- hexagonal zinc selenide, -4.5% biaxial strain in the (10-10) plane: PBEsol+D3(BJ) calculated band gap 1.44 eV; vs lab value: unstrained ZnSe (wurtzite, P63mc): band gap 2.8 eV
- FeBe$_3$ (space group #123), +1.6% uniaxial strain along [110], other dimensions held: HSE06 hybrid DFT (remark: not the ground state; doubtful: it relaxed to a cell whose proportions differ from the given one's by over 8%) calculated band gap 0.00 eV